First-principles data

Compound & Case & Theory & Remark & Result \\
\hline
CoSi$_{2}$ thermal ALD with alternating Co(CO)$_{3}$(NO) and SiH$_{2}$I$_{2}$ pulses, Co(CO)$_{3}$(NO) first, on Si-terminated CoSi$_{2}$(111) & doses: 10 Pa for 2 s then 100 Pa for 10 s, with 5 s purges & a mean-field microkinetic model on optB88-vdW//rev-vdW-DF2 (worse than guessing on published processes) & this model missed its lab check; the model has no sink for the precursor's carbon, so any that stays limits growth; saturation is unsure, as dense layers rebuild the surface; no growth of CoSi2, with solid Si3N4 favoured; that may be false, as this functional puts deposition too far uphill; not yet steady & net Co deposition per ALD cycle at 200 °C 0.00 atoms/nm²; net Si deposition per ALD cycle at 200 °C 0.00 atoms/nm²; net Co deposition per ALD cycle at 300 °C 0.0098 atoms/nm²; net Si deposition per ALD cycle at 300 °C 0.020 atoms/nm² \\
thermal ALD of CoSi on Co/Si-terminated CoSi(100) from Co(acac)3, then SiCl4, then H2 & doses: 10 Pa for 2 s then 100 Pa for 10 s then 100 Pa for 10 s, with 5 s purges, acac: acetylacetonate & a mean-field microkinetic model on RPBE//rev-vdW-DF2 (worse than guessing on published processes) & this model missed its lab check; the model has no sink for the precursor's carbon, so any that stays limits growth; some by-products' volatility is assumed; no growth of CoSi; that may be false, as this functional puts deposition too far uphill & net Co deposition per ALD cycle at 400 °C 0.00 atoms/nm²; net Si deposition per ALD cycle at 400 °C 0.00 atoms/nm² \\